Simulation summary

HfO₂:Co (Pca2₁, 9.38% cation-site substitution, 4.69% of O sites vacant for charge balance), stress-free, Hf₂₉Co₃O₆₁ SQS supercell, one configuration / r2SCAN+rVV10 / density 10.000 g/cm³ / effective polar phonon frequency 295 cm-1
In/Ta co-doped tetragonal ZrO₂ (P42/nmc) with 6.25% In and 6.25% Ta on the cation sites, stress-free, Zr₂₈In₂Ta₂O₆₄ SQS supercell, one configuration / r2SCAN+rVV10 / density 6.424 g/cm³ / effective polar phonon frequency 189 cm-1
amorphous W2N, melt-quenched / DFT-PBEsol (remark: a learned potential made the glass) / density 16.3 g/cm³ / volume change from the I41/amd crystal with as many atoms (uncertain by 0.5 points or more) 9.1 %
monoclinic (P21/c) HfO2 with Ti on 6.25% of the cation sites, clamped to the polar phase's (001) plane at +2% biaxial strain, in its own lowest orientation, one quasi-random Hf30Ti2O64 cell / r2SCAN+rVV10 / density 9.846 g/cm³ / effective polar phonon frequency 339 cm-1
P42/nmc ZrO₂ containing 6.25 cation% Y, 3.12 cation% Ti and compensating vacancies on 1.56% of O sites, stress-free, Zr₂₉Y₂TiO₆₃ SQS supercell, one configuration / r2SCAN+rVV10 / density 5.989 g/cm³ / effective polar phonon frequency 239 cm-1
P42/nmc tetragonal HfO₂, In on 6.25% of cation sites, compensating O vacancies on 1.56% of O sites, on a (001) polar-phase template at -2% epitaxial strain, in its own energetically favored orientation, one Hf₃₀In₂O₆₃ quasirandom configuration / r2SCAN+rVV10 (remark: the tetragonal cell is distorted, and is tetragonal only on average) / density 10.555 g/cm³ / effective polar phonon frequency 269 cm-1
nickel disilicide (NiSi₂) in Fm-3m, random distribution of interstitial carbon, 12.1 defects per 100 lattice sites / DFT-PBEsol (remark: the lattice partly rebuilt itself on relaxing; a cell changed shape, which a film might not allow) / density 4.62 g/cm³ / volume change from the perfect crystal with as many sites (uncertain by 0.5 points or more) 9.4 %
tetragonal (P42/nmc) ZrO2 with Si on 6.25% of the cation sites and uncompensated vacancies on 1.56% of the O sites, stress-free, one quasi-random Zr30Si2O63 cell / r2SCAN+rVV10 / density 5.938 g/cm³ / effective polar phonon frequency 232 cm-1
wurtzite AlN with Ca on 16.7% of the cation sites and Zr on 16.7% of the cation sites, (0001) film at +1% biaxial strain, one quasi-random Al32Ca8Zr8N48 cell / r2SCAN+rVV10 / density 3.641 g/cm³ / effective polar phonon frequency (perpendicular to c) 546 cm-1 / effective polar phonon frequency (along c) 451 cm-1
tetragonal HfO₂:Ce (P42/nmc, Ce at 6.25% of cations), on a (111) polar-phase template at +2% epitaxial strain, in its own energetically favored orientation, one Hf₃₀Ce₂O₆₄ quasirandom configuration / r2SCAN+rVV10 (remark: the tetragonal cell is distorted, and is tetragonal only on average) / density 10.192 g/cm³ / effective polar phonon frequency 275 cm-1
tetragonal (P42/nmc) HfO2 with uncompensated vacancies on 3.12% of the O sites, clamped to the polar phase's (001) plane at 0% biaxial strain, in its own lowest orientation, Hf32O62 cell / r2SCAN+rVV10 / density 10.533 g/cm³ / effective polar phonon frequency 143 cm-1
IrAl in Pm-3m, random distribution of interstitial oxygen, 2.8 defects per 100 lattice sites / DFT-PBEsol / density 13.3 g/cm³ / volume change from the perfect crystal with as many sites (uncertain by 0.5 points or more) 2.4 %